Computed values

Crystal	Space group	Case	Theory	Remark	Result	observed
Cu2ZrY	Fm-3m	-	rev-vdW-DF2	-	atomic volume 18.8 Å³ per atom	-
AlWTa	Fmm2	-	HSE	-	atomic volume 16.4 Å³ per atom	-
ordered Hf1.5Zr0.5Sn	P-4m2	(001)-plane biaxial strain: -1.5%	SCAN+rVV10	-	calculated electronic band gap 0.00 eV	-
Ir4MnEr	F-43m	cell parameters taken from ErMnCo4	GGA-PBEsol	-	mean density of states in a window of roughly ±0.2 eV centred on E_F 1.652 states/eV per atom; DOS spin polarization near E_F -44.78 %; max. atomic spin moment m_s 3.564 μB	-
Heusler InCu2Zr	-	P = 6 GPa	GGA-PBEsol	-	C44 91.27 GPa; Poisson's ratio ν_H in the Hill approximation 0.323; longitudinal sound velocity v_l (polycrystalline) 5.221 km/s; polycrystalline shear wave velocity 2.670 km/s; θ_D from the mean sound velocity 358.5 K	-
AlGa5N6	Pmm2	-	r²SCAN	-	atomic volume 11.2 Å³ per atom	-
ordered Mg0.5Hg0.5Te	Pmn21	-	GGA-PBEsol	-	bulk modulus K 39 GPa	-
CdCu2SiSe2Te2	Fmm2	-	r²SCAN	without LO-TO splitting	highest-frequency Γ mode without LO–TO splitting 376 cm⁻¹	-
LiYPdSi	F-43m	-	BEEF-vdW	-	atomic volume 16.9 Å³ per atom	-
Sr3AlO4F	I4/mcm	-	r²SCAN	-	atomic volume 14.1 Å³ per atom	-
dimagnesium titanate (Mg2TiO4)	P-3m1	-	r²SCAN	-	wavenumber of the lowest-lying optical phonon at the Brillouin zone centre (negative if imaginary) 94.55 cm⁻¹	-
Ge3C	P3m1	-	GGA-PBEsol	-	C13 56.62 GPa; C33 228.1 GPa; C44 50.12 GPa; Poisson's ratio ν_H in the Hill approximation 0.282; empirical-model Hv 7.170 GPa; longitudinal sound velocity v_l (polycrystalline) 5.273 km/s	-
CoPtO2	R-3m	+3% (10-10) biaxial strain, out-of-plane dimension fixed	PET-OMat-S (machine-learned potential)	without LO-TO splitting	highest-frequency Γ mode without LO–TO splitting 624 cm⁻¹	unstrained CoPtO2 (delafossite, R-3m): highest zone-centre phonon 728 cm⁻¹ (A1g, highest of Raman-active modes only, Raman scattering)
Lu3N2	P-3m1	-	PET-OMAD-S (machine-learned potential)	-	atomic volume 16.0 Å³ per atom	-
ordered Hg0.4Zn0.6Se0.8Te0.2	R3m	(0001)-plane biaxial strain: -0.5%	Stillinger-Weber (force field)	-	atomic volume 25.8 Å³ per atom	-
L12 Au3Pt	-	-	r²SCAN	-	lattice constant a 4.075 Å; density ρ 19.29 g/cm3; nearest-neighbor distance averaged over all atoms 2.881 Å; average bond length from Au to its 12 closest atoms 2.881 Å	-
LiNbO3-type magnesium metasilicate	-	-	rigid-ion Morse (force field)	-	C44 77.36 GPa; Poisson's ratio ν_H in the Hill approximation 0.305; longitudinal sound velocity v_l (polycrystalline) 9.424 km/s; polycrystalline shear wave velocity 4.992 km/s; θ_D from the mean sound velocity 801.7 K	MgSiO3 (enstatite, Pbca): Poisson's ratio 0.22, Debye temperature 734 K (298 K, from elastic constants); MgSiO3 (orthorhombic): longitudinal speed of sound 8.078 km/s (single crystal, 298 K, Hill average from single-crystal elastic constants, Brillouin scattering); MgSiO3 (perovskite, Pnma): transverse speed of sound 6.58 km/s (298 K)
TiAg2Rb2Se4	C222	-	PBEsol+DMFT	-	long-time d-shell moment in the paramagnet (maximum over sites) 0.000 μB; largest instantaneous d-electron local moment 1.513 μB	-
Cd4MgAgLa	P4/mmm	-	SOGGA	-	mean density of states in a window of roughly ±0.2 eV centred on E_F 0.704 states/eV per atom	-
AuPbAs	P3m1	-	GGA-PBEsol	-	atomic volume 23.6 Å³ per atom	-
RaInO6I	P312	-	r2SCAN+D4	-	effective mass of electrons 0.46 m_0	-
α-quartz germanium(IV) oxide	-	(0001)-plane biaxial strain: +3%	rigid-ion Morse (force field)	doubtful	E_strained − E_unstrained 5.128 meV atom⁻¹; ⟨σ_∥⟩ (tension positive) 2.085 GPa	-
AlAgRu4Mo2	R-3m	-3.6% axial strain in the [0001] direction	LAK	-	mean density of states in a window of roughly ±0.2 eV centred on E_F 0.259 states/eV per atom	-
CPb3	P3m1	-	GGA-PBEsol	without LO-TO splitting	highest-frequency Γ mode without LO–TO splitting 494 cm⁻¹	-